Computed values

BEEF-vdW gives YNiRh (P-6m2) a C$_{33}$ of 126.8 GPa, a C$_{44}$ of 39.54 GPa, a Poisson's ratio (Voigt–Reuss–Hill average) of 0.336, a polycrystalline P-wave velocity of 4.682 km/s, a transverse acoustic velocity v$_T$ in polycrystalline form of 2.325 km/s and an elastic Debye temperature θ$_D$ of 292.9 K. DFT (LDA) predicts that intermetallic CuNiGaAl (P4mm) has a DOS near E$_F$ (about ±0.2 eV) of 0.227 states/eV per atom and a mean Fermi speed of 8.976 10⁵ m/s. MACE-MPA-0 (machine-learned potential) gives W$_4$VN$_5$ (tungsten vanadium nitride) (P-6m2) an E$_{form}$ of -0.41 eV/atom. PBEsol+SOC predicts that intermetallic Fe$_2$Ni$_3$Pd (P4/mmm) has a DOS near E$_F$ (about ±0.2 eV) of 0.906 states/eV per atom, a largest single-site spin moment (m$_{max}$) of 2.631 μB and a highest atom-resolved orbital moment m$_L$ in absolute value of 0.056 μB. DFT (LDA) gives InAl$_2$NAs$_2$ (P3m1) a volume per atom of 19.7 Å^3/atom. DFT-PBEsol predicts that intermetallic Ag$_5$Sn (R32) has a min. optical phonon freq. at Γ (imag. as negative) of 69.94 cm^-1. SOGGA11 predicts that In$_3$AlN$_3$As (Pm) has a DOS near E$_F$ (about ±0.2 eV) of 0.163 states/eV per atom. MACE-MPA-0 (machine-learned potential) predicts that InAl$_2$BSb$_4$ (R3m) has a volume per atom of 28.5 Å^3/atom. DFT-PBEsol predicts that Li$_2$Sr$_2$BrCl$_5$ (P1) (remark: without LO-TO splitting) has an ω$_{max}$(Γ) of 285 cm^-1. DFT-r2SCAN gives NaHClF (Pmn2$_1$) a total (electronic + ionic) dielectric constant of 5.2. r2SCAN+rVV10 predicts that CoFeMn₂Y₂Ge₄ (C222) has a volume per atom of 16.9 Å^3/atom. r2SCAN+D3(BJ) gives HfSnSe$_2$Te$_2$ (P-3m1) (under uniaxial strain of -2.4% in the [0001] direction) (remark: without LO-TO splitting) an ω$_{max}$(Γ) of 244 cm^-1. PET-OMAD-S (machine-learned potential) predicts that AgRhS$_2$ (silver rhodium sulfide) (P-3m1) has a volume per atom of 16.5 Å^3/atom. LAK gives CrB$_3$ (chromium boride) (R-3m) (with the lattice vectors of ReB$_3$) (remark: doubtful: the average over energy may be far from the value at the Fermi level itself, and can even change the other way) a DOS near E$_F$ (about ±0.2 eV) of 0.384 states/eV per atom. rVV10 predicts that HfSnS$_2$Te$_2$ (P3m1) has a min. optical phonon freq. at Γ (imag. as negative) of 14.78 cm^-1. SevenNet-l3i5 (machine-learned potential) gives Ti2NiSi (P4/mmm) a Hill shear modulus of 52.91 GPa, an E$_{Hill}$ of 142.6 GPa, a C$_{11}$ of 184.3 GPa, a C$_{12}$ of 112.6 GPa, a C$_{13}$ of 148.8 GPa and a C$_{33}$ of 274.5 GPa.